Within r2SCAN with semicore states, an O atom (bonded to 4 In and 1 Ga at 2.22 to 2.39 Å) in amorphous In-Ga-O with In:Ga = 2:1 (non-defective cell, melt-quench realization 7) (remark: such values missed their lab check; a learned potential made the glass) is found to have a quadrupole coupling C_Q of ¹⁷O of 2.14 MHz.
An In atom (bonded to 5 O; 3.85 Å from the defect) at an O vacancy holding one H (charge -1; as H on metal; the missing O was bonded to 2 In, 1 Ga and 1 Zn; nearest metals Zn at 2.0 Å, Ga at 2.1 Å, In at 2.3 Å, In at 2.5 Å and In at 3.2 Å) in amorphous In-Ga-Zn oxide (In:Ga:Zn = 3:1:1) was studied in DFT (r2SCAN) (remark: such values missed their lab check, which had only other elements; a learned potential made the glass; it may ionize in a larger cell; metals trap two of the electrons, and in HSE06 such forms are almost never as stable as charge +1), where its quadrupole coupling C_Q of ¹¹⁵In equals -311 MHz and its field-gradient asymmetry η equals 0.28.
Within r2SCAN ΔSCF, the P_In-S_P complex in zinc-blende indium phosphide (charge +1, atom: P with 3 P at 2.25 Å, part of the defect) (remark: such values missed their lab check, which had only other elements; one k-point can split like atoms by about 0.3 eV) is found to have a core-level P 2p binding-energy shift (relative to the perfect crystal) of 1.90 eV, an initial-state part of the P 2p shift (relative to the perfect crystal) of 1.60 eV and a final-state (screening) part of the P 2p shift (relative to the perfect crystal) of 0.30 eV.
the wet HF etch of the Si-O bond in Si(C2H5)(CH3)2-OSiH3, a cluster representing a silylated oxide or low-k film (1 M etchant, +3 explicit H2O, direct reaction, no adduct formed) was studied in ωB97M-V/C-PCM//B3LYP-D4 (remark: this method missed its lab check), where its Gibbs energy barrier at 25 °C (largest rise from the reactants or any minimum reached first) equals 119.5 kJ/mol and its log10 of the Eyring rate per bond in s⁻¹ (25 °C, 1 mol/L of etchant) equals -8.1.
the reaction Al(CH3)3* → Al(CH3)2* + CH3* on Al/Sc-terminated Al3Sc(111) precovered with 2.5 (MeCp) per nm² (surface cell area 2.03 nm²) was studied in RPBE//rev-vdW-DF2 (remark: this method puts whole depositions too far uphill; the surface itself rearranges; may include a further rebuilding of the surface), where its reaction energy (each species adsorbed separately) equals 0.81 eV.
Within DFT (r2SCAN), the (111) surface of GaP (F-43m) (18.9 Å slab, with a stepped cut in a cell of 7.71 × 7.71 Å at 60°, on one of the slab's two faces, for the Ga atom 2.01 Å below the outermost atom) (remark: may depend on the slab's thickness) is found to have a Bader charge of 0.86 e and a shortest Ga-P distance of 2.334 Å.
An O atom (of a hydroxyl; neighbours Zn at 2.02 Å (which has 4 O), Zn at 2.04 Å (4 O), Zn at 2.20 Å (5 O); H at 0.972 Å; 0.97 Å from the defect) at interstitial H (charge +1; as a hydroxyl; nearest metals Zn at 2.4 Å, Zn at 2.4 Å, Zn at 2.6 Å, Zn at 2.7 Å and Zn at 2.7 Å) in amorphous In-Zn-O with In:Zn = 1:5 was studied in r2SCAN with half a core hole (remark: such values missed their lab check; a learned potential made the glass), where its shift of the onset of the O K-edge absorption (relative to the same atom without the defect) equals 2.21 eV and its shift of the centroid of the O K-edge absorption (relative to the same atom without the defect) equals 1.13 eV.
zinc blende GaN with Li on 4.17% of the cation sites and Ti on 8.33% of the cation sites (stress-free, one quasi-random Ga42Ti4Li2N48 cell) was studied in r2SCAN+rVV10, where its effective coordination number of Ga equals 3.9, its mean bond length of Ga equals 1.943 Å, its effective coordination number of Li equals 3.9, its mean bond length of Li equals 2.026 Å, its effective coordination number of Ti equals 4.0 and its mean bond length of Ti equals 1.922 Å.
the elementary step CH3CH2OH* → CH3CHOH* + H* on PF3-covered Mo(110) with 3.6 preadsorbed PF3 per nm² (surface cell area 1.12 nm²) was studied in optB88-vdW//rev-vdW-DF2 (remark: the same calculation in rev-vdW-DF2 missed its lab check on clean surfaces' barriers), where its activation barrier from the adsorbed reactant equals 0.88 eV, its reverse activation barrier from the separately adsorbed products equals 1.01 eV and its energy of the transition state less that on the clean surface, both relative to the gas equals -0.30 eV.
Within DFT-PBEsol, Si diffusion along the Σ13 (31-40)[0001] symmetric tilt grain boundary in hcp Ru (remark: the same calculation in r2SCAN missed its lab check) is found to have an activation energy including any defect formation (along [0001]) of 2.86 eV, an activation energy including any defect formation (along [5-720]) of 3.63 eV, an activation energy in the easiest direction minus the bulk's of -1.76 eV and an activation energy in the easiest direction minus the bulk's, plus the segregation energy of -3.23 eV.
Within RPBE//rev-vdW-DF2, the reaction Mo(N(CH3)2)4* → Mo(CH3NCH2)(N(CH3)2)3* + H* on Si-terminated tetragonal MoSi2(112) (remark: this method puts whole depositions too far uphill) is found to have a reaction energy (each species adsorbed separately) of -0.30 eV.
the Al(NH2)F2···NH3 precursor complex on the gas-phase protolysis pathway to Al(NH2)2F + HF (2S+1 = 1) was studied in PBE0-D3(BJ)//ωB97X-D3(BJ) (remark: not checked against measurements), where its enthalpy at 298 K relative to the separated reactants equals -133.1 kJ/mol.
the gas-phase ligand exchange ZrHCl3 + SiH4 → ZrH2Cl2 + SiH3Cl was studied in ωB97X-D3(BJ), where its Zr-Cl distance (reacting bond in the first reactant) equals 2.31 Å, its Zr-Cl Mayer bond order (reacting bond in the first reactant) equals 1.11, its Hirshfeld charge on the Zr in the first reactant equals 0.64 e, its Si-H distance (reacting bond in the second reactant) equals 1.48 Å, its Si-H Mayer bond order (reacting bond in the second reactant) equals 0.96 and its Hirshfeld charge on the Si in the second reactant equals 0.29 e.
Within r2SCAN with half a core hole, an O atom (neighbours Ga at 1.83 Å (which has 4 O), Ga at 1.84 Å (4 O)) in amorphous Ga-Zn-O with Ga:Zn = 5:1 (undefected host, quenched structure no. 3, broadening width 1 eV, energies corrected to reproduce the experimental peak in ZnO) (remark: not checked against measurements; a learned potential made the glass) is found to have a peak cross-section of the O K-edge absorption (1st of 3 peaks) of 1.32 Mb, a peak cross-section of the O K-edge absorption (2nd of 3 peaks) of 1.32 Mb and a peak cross-section of the O K-edge absorption (3rd of 3 peaks) of 0.56 Mb.
Within DD-r2SCAN, the Te_Si-V_Si complex in silicon-I (most favourable atomic arrangement for each defect charge) (remark: the spin is unsure) is found to have a transition level above valence band (0/-1) of 0.95 eV, a pressure coefficient of the transition level's height above the valence band (0/-1) of -27 meV/GPa and a pressure coefficient of the transition level's depth below the conduction band (0/-1) of 10 meV/GPa.
Within RPBE on r2SCAN+rVV10 geometries, a shorted thin-film capacitor of wurtzite-structured Al0.67Sc0.33N(0001) with Ti-terminated TiN(111) as top and bottom electrodes (8 cation planes thick, ordered alloy with zigzag chains of the rarer cation, rock-salt TiN strained to fit the film, abrupt single-domain model, with Al in place of all the outermost cations at its top interface, polarized away from the top interface) (remark: not checked against measurements; the electrode is strained by up to 5.6%) is found to have a shift of the top interface's electron barrier from the stoichiometric interface's of -0.04 eV.